DFT results

[Fe(C2H3N3)(H2O)5]3+ cation in aqueous media, octahedral, sextet, ligand bound by 1 ring N, protonated at ring N; ligand, in any protonation state: 1,2,3-triazole
functional: B3LYP-D4/C-PCM with no outer waters
bond length from Fe to the ligand's ring N: 2.084 Å
shortest bond length from Fe to water: 2.019 Å
longest bond length from Fe to water: 2.058 Å

[Fe(C3H4N2)(OH)(H2O)4]²⁺ in aqueous solution, octahedral, sextet, ligand bound by 1 ring N, protonated at ring N; ligand, in any protonation state: pyrazole
functional: B3LYP-D4/C-PCM with no outer waters
bond length from Fe to the ligand's ring N: 2.068 Å
bond length from Fe to hydroxide: 1.834 Å
shortest bond length from Fe to water: 2.103 Å
longest bond length from Fe to water: 2.192 Å

[Fe(C2H4N4)(OH)(H2O)4]²⁺ in aqueous solution, octahedral, sextet, ligand bound by 1 ring N, protonated at ring N; ligand, in any protonation state: 3-amino-1,2,4-triazole
functional: B3LYP-D4/C-PCM with no outer waters
bond length from Fe to the ligand's ring N: 2.056 Å
bond length from Fe to hydroxide: 1.844 Å
shortest bond length from Fe to water: 2.118 Å
longest bond length from Fe to water: 2.157 Å

aqueous [Fe(C3H4N2)(H2O)5]²⁺, octahedral, quintet, ligand bound by 1 ring N, protonated at ring N; ligand, in any protonation state: imidazole
functional: B3LYP-D4/C-PCM with no outer waters
bond length from Fe to the ligand's ring N: 2.109 Å
shortest bond length from Fe to water: 2.166 Å
longest bond length from Fe to water: 2.190 Å